Compound	Symmetry	System	Theory	Remark	Result
Al1 Ni1	Pm-3m	kink in a step parallel to the [1-11] direction on the (110) facet, non-reconstructed vicinal (10 7 -2), kinks 11.6 Å apart, terraces 8.5 Å wide, Al-rich kink (ΔN_Al = +0.5 vs. crystal plus terraces), Al site with CN = 8 (cutoff 2.98 Å)	GGA-PBEsol	-	displacement u⊥ from the bulk lattice site (normal to the vicinal plane, positive outwards) -0.07 Å; average relative bond-length change Δd/d_bulk -0.9 %
Ir1 Si1	Pnma	(010)-oriented surface, MnP-type structure, axes b < a < c, 16.3 Å slab, relaxed in the 1×1 cell, cut between atomic planes 1.63 Å apart, with Ir and Si outermost on both sides, for the Ir atom 1.42 Å below the outermost atom	r²SCAN	r2SCAN probably overstates the clean faces' magnetism	vertical shift from the bulk lattice site (positive towards the vacuum) 0.11 Å; lateral displacement relative to the bulk-terminated position 0.03 Å; net Bader charge -1.39 e; minimum Ir-Si distance 2.357 Å